Formula  System  Theory  DOS within ~0.2 eV of EF [states/eV per atom]
(001)-oriented rock-salt yttrium monoselenide surface  14.2-Å-thick slab  WC  0.444